Computed values

## TiCl4 adsorbed on Al-terminated γ-TiAl(110) precovered with 3.7 CH3CH(CH2)CH3 per nm², periodic surface cell of 1.37 square nanometres
RPBE//rev-vdW-DF2 results
remark: the same calculation in rev-vdW-DF2 missed its lab check on clean surfaces; the layer rearranges into a higher form than its reference, and a lower one may exist; may include a further rebuilding of the surface
E_ads (negative if bound): 1.73 eV
shift in adsorption energy vs. the clean surface (positive if weaker): 3.00 eV

## N2H4 on the TMM-covered Ru(0001) surface (2.9 TMM nm⁻²), 1.02 nm² cell, tmm: trimethylenemethane
RPBE//rev-vdW-DF2 results
remark: the same calculation in rev-vdW-DF2 missed its lab check on clean surfaces
E_ads (negative if bound): 0.78 eV
shift in adsorption energy vs. the clean surface (positive if weaker): 1.57 eV

## Pt(CH2CHCH2)2 adsorbed on Si-terminated PtSi(011) (axes b < a < c) precovered with 3.8 CH2CHCH2 per nm², periodic surface cell of 1.58 square nanometres
RPBE//rev-vdW-DF2 results
remark: the same calculation in rev-vdW-DF2 missed its lab check on clean surfaces; the layer rearranges into a higher form than its reference, and a lower one may exist
E_ads (negative if bound): -0.55 eV
shift in adsorption energy vs. the clean surface (positive if weaker): 1.86 eV

## MoO2Cl2 adsorbed on bare InAs(110), coverage 0.64 per nm², intact
r²SCAN+rVV10 results
remark: this method missed its lab check
adsorption energy E_ads (negative = exothermic): -1.40 eV

## SiH3N(CH3)2 adsorbed on Si-terminated tetragonal MoSi2(112) precovered with 1.8 C6H6 per nm², 1.65 nm² cell
optB88-vdW//rev-vdW-DF2 results
remark: the same calculation in rev-vdW-DF2 missed its lab check on clean surfaces; an adsorbed state may be short-lived
E_ads (negative if bound): -0.87 eV

## SF6 on unpassivated GaAs(110), molecular adsorption, coverage 0.74 nm⁻²
RPBE-D3//r²SCAN+rVV10 results
remark: the same calculation in r2SCAN+rVV10 missed its lab check; at best metastable, as a reacted form is lower in r2SCAN+rVV10
adsorption energy E_ads (negative = exothermic): -0.19 eV

## (CH3)2NNH2 adsorbed on NH-precovered Mo(110) with 10.7 NH per nm², periodic surface cell of 1.12 square nanometres
r²SCAN+rVV10//rev-vdW-DF2 results
remark: the same calculation in rev-vdW-DF2 missed its lab check on clean surfaces
E_ads (negative if bound): -0.67 eV

## SiH3(NMe2) adsorbed on bare NiO(100), molecular adsorption, coverage 0.73 nm⁻²
rev-vdW-DF2//r²SCAN+rVV10 results
remark: not checked against measurements; no Hubbard U
adsorption energy E_ads (negative = exothermic): -1.76 eV

## Hf(NMe2)4 adsorbed on bare diamond(100), with symmetric dimers (2×1), molecular adsorption, coverage 0.99 nm⁻²
rev-vdW-DF2//r²SCAN+rVV10 results
remark: the same calculation in r2SCAN+rVV10 missed its lab check; partly dissociated, with a bond stretched by over 18%; at best metastable, as a reacted form is lower in r2SCAN+rVV10
adsorption energy E_ads (negative = exothermic): -2.93 eV

## Co(CH2CHCH2)(CO)3(ads) on CoSi2(111) (Si-term., 6.1 CH2CHCH2/nm² preadsorbed), periodic surface cell of 1.49 square nanometres
rev-vdW-DF2 results
remark: this method missed its lab check on clean surfaces; the surface itself rearranges
E_ads (negative if bound): -0.51 eV
shift in adsorption energy vs. the clean surface (positive if weaker): 0.05 eV

## CF2 adsorbed on Ge(111)-(1×1)-H with monolayer H termination of the top Ge atoms, molecular adsorption, coverage 0.80 nm⁻²
RPBE-D3//r²SCAN+rVV10 results
remark: not checked against measurements; at best metastable, as a reacted form is lower in r2SCAN+rVV10
adsorption energy E_ads (negative = exothermic): -0.25 eV

## Al(C2H5)3 adsorbed on the Co-precovered (17.6 nm⁻²), Al/Co-terminated (110) surface of CoAl, periodic surface cell of 0.91 square nanometres
optB88-vdW//rev-vdW-DF2 results
remark: the same calculation in rev-vdW-DF2 missed its lab check on clean surfaces; an adsorbed state may be short-lived; it may split as it lands
E_ads (negative if bound): -2.01 eV

## SiH2Cl2(ads) on NiSi2(111) (Si-term., 7.8 CO/nm² preadsorbed), periodic surface cell of 1.15 square nanometres
optB88-vdW//rev-vdW-DF2 results
remark: the same calculation in rev-vdW-DF2 missed its lab check on clean surfaces; the surface itself rearranges; the layer rearranges into a lower form than its reference; an adsorbed state may be short-lived; the layer has a lower arrangement that the search missed; the layer is metastable
E_ads (negative if bound): -0.58 eV
shift in adsorption energy vs. the clean surface (positive if weaker): -0.14 eV

## SiCl3N(C(CH3)(NCH(CH3)2))(CH(CH3)2) adsorbed on Ni/Si-terminated NiSi(010) (axes b < a < c)
optB88-vdW//rev-vdW-DF2 results
remark: the same calculation in rev-vdW-DF2 missed its lab check; a lower, chelated state may have been missed
E_ads (negative if bound): -1.42 eV
formation energy with respect to gaseous CH4, NH3, SiH4, HCl and H2: 2.11 eV

## HF on Si-terminated Mo3Si(110) with 8.9 F atoms per nm² preadsorbed, periodic surface cell of 1.35 square nanometres
rev-vdW-DF2 results
remark: this method missed its lab check on clean surfaces; the surface itself rearranges
E_ads (negative if bound): -0.88 eV

## atomic Cl on Al-terminated Al3Ta(110) with 8.6 Cl per nm² preadsorbed, periodic surface cell of 1.4 square nanometres
RPBE//rev-vdW-DF2 results
remark: the same calculation in rev-vdW-DF2 missed its lab check on clean surfaces; the surface itself rearranges; an adsorbed state may be short-lived; the layer has a lower arrangement that the search missed; may include a further rebuilding of the surface
E_ads (negative if bound): -2.41 eV